Na3Sr2GaAs2Te2 in Ibam, No. 72 was studied in r2SCAN+rVV10, where its density equals 4.14 g/cm³, its energy above competing phases equals 61 meV/atom and its cohesive energy equals 3.26 eV/atom.